Within transition-state theory on HSE06-D3(BJ)//r2SCAN+rVV10, the reaction O-GeMe3* + O3 → O-GeMe2(OOOMe)* (oxidant's insertion; following O-H* + GeMe4 → O-GeMe3* + CH4; the grafted Ge is bonded to one O of the surface) on hydroxylated (101) surface of α-cristobalite SiO₂, 4.9 OH nm⁻², all single silanols (1.63 nm² cell) (remark: not checked against measurements; one determinant describes ozone poorly) is found to have a log10 of the rate of crossing the barrier in s⁻¹ (from the gas at 1 Torr, per free site, 100 °C) of -12.0, a log10 of the rate of crossing the barrier in s⁻¹ (from the gas at 1 Torr, per free site, 200 °C) of -9.1, a log10 of the rate of crossing the barrier in s⁻¹ (from the gas at 1 Torr, per free site, 300 °C) of -7.2, a log10 of the rate of crossing the barrier in s⁻¹ (from the gas at 1 Torr, per free site, 400 °C) of -5.8, a log10 of the rate constant of crossing the barrier in s⁻¹ (from the adsorbed state, 100 °C) of -4.1 and a log10 of the rate constant of crossing the barrier in s⁻¹ (from the adsorbed state, 200 °C) of -0.9.